crystal & space group & case & method & remark & result \\
\hline
orthorhombic HRhS2 & #31 & (010)-plane biaxial strain: -1.6% & sX-LDA & - & calculated min. direct gap 1.559 eV \\
monoclinic C12H12S4 & #14 & - & optB88-vdW & - & electron effective mass m* 2.94 m_0 \\
Sr2Zn3Ga4Si & P-4m2 & - & PBEsol+D3 & doubtful: it includes the strain energy of another functional's geometry & formation enthalpy -0.37 eV per atom \\
ZrTiO4 & Pmmm & -2.4% uniaxial strain along [010] & r²SCAN & - & harmonic average of the effective mass of holes over crystal directions 2.056 m_0; E_strain 9.102 meV atom⁻¹; longitudinal stress in uniaxial tension (+) or compression (−) -10.15 GPa \\